r²SCAN+rVV10 predicts that a film of Ta4AlC3(0001) on GaP(100), lattice match 2 (remark: this method failed a lab check: work of separation) has an interface separation energy of 3.34 J m-2.

r²SCAN+rVV10 gives a film of AlInP2(100) [zincblende (110)] on NaCl(100), lattice match 2 an interface separation energy of 0.389 J m-2, a shortest film–substrate distance of 2.33 Å and an interface dipole of 1.46 eV.

r²SCAN+rVV10 predicts that a film of Ag2BaS2(0001) on Si(110), lattice match 2 has an interface separation energy of 1.11 J m-2, a shortest film–substrate distance of 2.23 Å and an interface dipole of -0.509 eV.

r²SCAN+rVV10 predicts that a film of Au(111) on AlP(111)B, lattice match 2 (remark: this method failed a lab check: work of separation) has an interface separation energy of 1.75 J m-2.

r²SCAN+rVV10 predicts that a film of CrO2(100) on WC(10-10) has an interface separation energy of 1.38 J m-2, a shortest film–substrate distance of 2.09 Å and a contact potential difference Φ(CrO2) − Φ(WC) of 1.04 eV.

r²SCAN+rVV10 predicts that P63/mmc AlTi4N3(0001) on P-62m Pd2Si(0001) has an interface separation energy of 4.20 J m-2, a shortest film–substrate distance of 2.48 Å and a contact potential difference Φ(AlTi4N3) − Φ(Pd2Si) of 0.348 eV.

r²SCAN+rVV10 gives Fm-3m Li2O(111) on Imma NiFe2O4(011) [spinel (111)] an interface separation energy of 1.06 J m-2, a shortest film–substrate distance of 1.80 Å and an interface dipole of -2.35 eV.

r²SCAN+rVV10 predicts that a film of body-centered cubic W(100) on InBr(010) (remark: this method failed a lab check: work of separation) has an interface separation energy of 1.57 J m-2.

r²SCAN+rVV10 predicts that P6/mmm YSi2(11-20) on I4/mcm TlInSe2(100) (remark: this method failed a lab check: work of separation) has an interface separation energy of 0.474 J m-2.

r²SCAN+rVV10 gives a film of W2B(211) on CuAlTe2(110) (remark: this method failed a lab check: work of separation) an interface separation energy of 2.01 J m-2.

r²SCAN+rVV10 predicts that a film of NiSi(001) on Mg(0001) has an interface separation energy of 2.36 J m-2, a shortest film–substrate distance of 2.60 Å and a contact potential difference Φ(NiSi) − Φ(Mg) of 0.747 eV.

r²SCAN+rVV10 predicts that a film of cubic ZrO2(111) on FeSe2(010) has an interface separation energy of 0.551 J m-2, a shortest film–substrate distance of 1.92 Å and an interface dipole of -0.776 eV.

r²SCAN+rVV10 predicts that P-31m Ta2N(0001) on P63/mmc WS2(0001) (remark: this method failed a lab check: work of separation) has an interface separation energy of 2.45 J m-2.

r²SCAN+rVV10 predicts that a film of HfN(100) on BaPd(010) has an interface separation energy of 0.777 J m-2, a shortest film–substrate distance of 2.95 Å and a contact potential difference Φ(HfN) − Φ(BaPd) of 0.000566 eV.

r²SCAN+rVV10 gives Ag(111) on ZrO2(−111) (baddeleyite structure) (remark: this method failed a lab check: a work of adhesion's change between two substrates) a work of interfacial separation per unit area of 0.720 J m-2, a min(W_sep, 2γ_metal) of 0.721 J m-2 and a θc of 115 degrees. Measurements on Ag on ZrO2 find a work of adhesion of 0.43 J/m² (liquid metal).

r²SCAN+rVV10 gives a film of Cu2GeTe3(010) on MgAu(100), lattice match 4 an interface separation energy of 1.10 J m-2, a shortest film–substrate distance of 2.64 Å and a contact potential difference Φ(Cu2GeTe3) − Φ(MgAu) of 1.04 eV.

r²SCAN+rVV10 gives a film of Pd2Si(10-10) on rock-salt NbN(100) an interface separation energy of 2.13 J m-2, a shortest film–substrate distance of 2.18 Å and a contact potential difference Φ(Pd2Si) − Φ(NbN) of 1.55 eV.

r²SCAN+rVV10 gives a film of MgWO4(110) on ferroelectric orthorhombic HfO2(110) an interface separation energy of 3.02 J m-2, a shortest film–substrate distance of 1.97 Å and an interface dipole of 0.682 eV.

r²SCAN+rVV10 gives a film of Cu(100) on Sr3SiO5(100) (remark: this method failed a lab check: work of separation) an interface separation energy of 0.808 J m-2.

r²SCAN+rVV10 gives a film of WC(10-10) on V2Se9(110) (remark: this method failed a lab check: work of separation) an interface separation energy of 1.31 J m-2.

r²SCAN+rVV10 gives a film of AgLaOS(001) on Ge(110), lattice match 3 an interface separation energy of 1.17 J m-2, a shortest film–substrate distance of 2.50 Å and an interface dipole of -0.617 eV.

r²SCAN+rVV10 predicts that Fm-3m HfN(100) on Fm-3m CaSe(100) (remark: this method failed a lab check: work of separation) has an interface separation energy of 0.687 J m-2.

r²SCAN+rVV10 gives a film of Sn(101) on Ni2In3(10-10), lattice match 4 an interface separation energy of 2.01 J m-2, a shortest film–substrate distance of 2.59 Å and a contact potential difference Φ(Sn) − Φ(Ni2In3) of 0.141 eV.

r²SCAN+rVV10 predicts that a film of SrNb2O6(010) on rhombohedral BaTiO3(11-20) has an interface separation energy of 2.08 J m-2, a shortest film–substrate distance of 1.90 Å and an interface dipole of 0.0814 eV.

r²SCAN+rVV10 gives a film of TiS3(001) on Cu2CdSiTe4(110) an interface separation energy of 0.301 J m-2, a shortest film–substrate distance of 2.23 Å and an interface dipole of 0.0212 eV.

r²SCAN+rVV10 predicts that a film of K2Pt(111) on CdZnTe2(100) [zincblende (110)], lattice match 2 has an interface separation energy of 0.349 J m-2, a shortest film–substrate distance of 2.64 Å and an interface dipole of -1.65 eV.

r²SCAN+rVV10 gives a film of AuZn(110) on InS(010), lattice match 3 (remark: this method failed a lab check: work of separation) an interface separation energy of 1.36 J m-2.

r²SCAN+rVV10 gives a film of Ti3Al(10-10) on Al4CO4(010) (remark: this method failed a lab check: work of separation) an interface separation energy of 2.34 J m-2.

r²SCAN+rVV10 predicts that a film of WB2(0001) on NdTe(100) has an interface separation energy of 2.25 J m-2, a shortest film–substrate distance of 2.61 Å and a contact potential difference Φ(WB2) − Φ(NdTe) of 3.31 eV.

r²SCAN+rVV10 predicts that a film of Na(110) on Nb5Si3(110), lattice match 2 has an interface separation energy of 1.41 J m-2, a shortest film–substrate distance of 2.80 Å and a contact potential difference Φ(Na) − Φ(Nb5Si3) of -1.90 eV.

r²SCAN+rVV10 gives a film of InP(110) on B(11-20) an interface separation energy of 2.13 J m-2, a shortest film–substrate distance of 1.92 Å and an interface dipole of 0.452 eV.

r²SCAN+rVV10 predicts that a film of Au(111) on Bi(01-12), lattice match 4 has an interface separation energy of 1.30 J m-2, a shortest film–substrate distance of 2.94 Å and a contact potential difference Φ(Au) − Φ(Bi) of 1.25 eV.